Computed values

| compound | space group | case | method | calculated energy band gap [eV] | expt. |
|---|---|---|---|---|---|
| orthorhombic InS | Pnnm | sheared by +1.12% between the [010] and [100] axes | r2SCANh | 2.3 | unstrained InS (orthorhombic, Pnnm): band gap 2.07 eV (4.2 K) |